Computed values

With LAK on r2SCAN geometries, we obtain for an O atom (bonded to 1 Ga and 2 Zn; 3.21 Å from the defect) at an O vacancy holding one H (charge -1; as H on metal; the missing O was bonded to 2 In and 1 Ga; nearest metals In at 1.9 Å, Ga at 1.9 Å, In at 2.1 Å, Zn at 3.9 Å and Zn at 3.9 Å) in low-density amorphous InGaZnO<sub>4</sub> (5.53 g/cm³) (remark: such values missed their lab check; a learned potential made the glass; metals trap two of the electrons, and in HSE06 such forms are almost never as stable as charge +1) a C_Q(¹⁷O) of -4.19 MHz.